Simulation summary

Formula & Space group & Functional & Real part of the relative permittivity at 633 nm & Dielectric loss factor ε″ at 633 nm wavelength \\
\hline
gold silicide Au$_{5}$Si & Cm & DFT-r2SCAN & -11 & 22 \\
Sc-Ti-Ir compound ScTi$_{3}$Ir$_{4}$ & P4/mmm & DFT-r2SCAN & 15 & 28 \\
silver tantalum telluride AgTa$_{2}$Te$_{4}$ & Pm & r2SCAN+rVV10 & 9.5 & 9.5 \\
WIr2Pt & Ama2 & DFT-r2SCAN & 15 & 32 \\
Sc-Ru-Zn-Ga compound ScRu$_{4}$ZnGa$_{2}$ & P4/mmm & DFT-r2SCAN & -0.57 & 11 \\
CrGeON & P4/mmm & DFT-r2SCAN & -2.4 & 1.9 \\
Ta-Mn-Co compound TaMnCo$_{4}$ & F$\bar{4}$3m & DFT-r2SCAN & -2.7 & 29 \\
Sc-Ru-Ir compound Sc$_{8}$RuIr$_{2}$ & C2/m & DFT-r2SCAN & 5.5 & 18 \\
magnesium tin telluride MgSnTe$_{2}$ & R$\bar{3}$m & r2SCAN+rVV10 & 29 & 11 \\
V-Cr compound VCr$_{3}$ & Fm$\bar{3}$m & DFT-r2SCAN & 24 & 29 \\
Ba2AgAuAs2 & P-6m2 & r2SCAN+rVV10 & 16 & 10 \\
Ba2AuGa3 & Fmmm & DFT-r2SCAN & -5.3 & 10 \\
magnesium rhodium silicide MgRh$_{4}$Si$_{6}$ & I$\bar{4}$2m & DFT-r2SCAN & 10 & 12 \\
strontium europium telluride SrEuTe$_{2}$ & R$\bar{3}$m & r2SCAN+rVV10 & 6.5 & 0.79 \\
Hf-Mn-Ru compound Hf$_{2}$MnRu & Fm$\bar{3}$m & DFT-r2SCAN & 7.6 & 18 \\
T2-W$_{5}$SiB$_{2}$ & - & DFT-r2SCAN & -13 & 19 \\